First-principles data

Crystal	Symmetry	Case	Theory	Remark	Result
amorphous In-Ga-Zn oxide (In:Ga:Zn = 1:2:1)	-	O atom (bonded to 2 Ga and 1 Zn; 2.58 Å from the defect) at interstitial H (charge -1; as H on metal; nearest metals Ga at 1.6 Å, Ga at 2.7 Å, Zn at 2.7 Å, Zn at 3.0 Å and Zn at 3.3 Å)	DFT (r2SCAN)	such values missed their lab check; a learned potential made the glass; usually not the lowest form at this charge	electric quadrupole coupling constant C_Q of the O-17 nucleus 4.65 MHz; EFG asymmetry parameter η 0.50
Si₂CN₄	Aea2	Cr dopant on a C site	hybrid DFT (HSE06)	less sure for a partly filled d or f shell; the host's gap may be too narrow; this method missed its lab check	(+1/0) defect level above the top of the valence band 1.66 eV; (+1/0) defect level below the bottom of the conduction band 4.13 eV; (0/-1) defect level above the top of the valence band 3.58 eV; (0/-1) defect level below the bottom of the conduction band 2.21 eV; (-1/-2) defect level above the top of the valence band 4.35 eV; (-1/-2) defect level below the bottom of the conduction band 1.43 eV
La₂Si₂O₇ in the amorphous state	-	reaction La-O + HCl → La-Cl + H-O of one molecule with one La-O bond, at one 2.43 Å bond chosen for a low-lying TS, where the attacked La has 9 O neighbors and the leaving O has 1 Si and 2 La, at 103° and 110° to the bond	PBE0-D3(BJ) on r2SCAN+rVV10 geometries	a learned potential made the glass; the molecule falls apart with no barrier; the attacked bond doesn't fully break	calculated zone-centre energy gap of the cell at the product geometry 6.86 eV
amorphous mixed oxide of indium, gallium and zinc in the atomic proportions 5:1:3	-	O atom (neighbours Zn at 1.98 Å (which has 4 O), In at 2.19 Å (5 O), In at 2.30 Å (4 O), In at 2.34 Å (6 O); 3.65 Å from the defect) at an O vacancy (charge 0; the missing O was bonded to 2 In and 2 Zn; nearest metals Zn at 1.5 Å, In at 1.9 Å, In at 2.0 Å, Zn at 2.9 Å and Zn at 3.5 Å), broadening = 1 eV, energy calibrated to expt. ZnO peak	LAK with a full core hole on r2SCAN geometries	not checked against measurements; a learned potential made the glass; the structure isn't a minimum in HSE06	O K-edge absorption intensity at the top of peak 1 of 3 (as a cross section) 0.88 Mb; X-ray absorption cross-section σ at the 2nd of 3 O K-edge peaks 0.82 Mb; O K-edge XANES intensity at the top of peak 3 of 3 (as a cross section) 0.42 Mb
cubic GaAs	-	missing As atom paired with a C dopant on an As site, charge +1, spin 1/2, about Cs symmetry, nucleus: Ga with 3 As at 2.44 to 2.45 Å, with the most spin	r2SCAN on HSE06 geometries	this charge is never the stable one; the isotropic part lacks core polarization; in a test radical the isotropic part was over 25% off the all-electron value	Fermi contact term for ⁶⁹Ga 618 MHz; b(⁶⁹Ga) (axial hf term, A∥ = a + 2b) 66.5 MHz
OH-terminated α-cristobalite SiO₂(101) with 4.9 single Si-OH groups per nm²	-	band of the bend of CH bonded to two C and Zr (mixed with the C-C stretch of CH bonded to two C and Zr; the 4th highest in wavenumber of 6 such; 2 modes per cell) at the reacting site after the step O-SiMe3* + ZrCp(NMe2)3 → O-Zr(C5H5)(NMe2)2* + SiMe3(NMe2) (earlier: SiMe3(NMe2) binds at O-H and loses NMe2 as HNMe2), computational cell 1.6 nm² in area	rev-vdW-DF2	not checked against measurements; the product may have lower forms	IR intensity per cell from the dynamic dipole normal to the surface 32 km/mol
(100) face of MgO with no preadsorbed species	-	etch step PF3(g) → F (on 2 Mg) + PF2 (on 2 Mg and 1 O), with the surface's Mg-O parted (PF3 breaking its P-F bond), simulation box with 1.41 nm² in-plane area	RPBE//r2SCAN+rVV10	not checked against measurements; the path starts from an adduct; the product is barely a minimum; the saddle covers only a later part of the step; the saddle covers only part of the step; the saddle may be that of another motion	reverse barrier 0.01 eV
Ca/Hf co-doped zinc-blende Al₀.₇₅Sc₀.₂₅N (4.17% Ca and 4.17% Hf, as fractions of cation sites)	-	0 GPa, Al₃₂Sc₁₂Hf₂Ca₂N₄₈ quasirandom supercell, single configuration	HSE06 on r2SCAN+rVV10 geometries	this method missed its lab check	calculated energy gap (counting any defect levels) 3.59 eV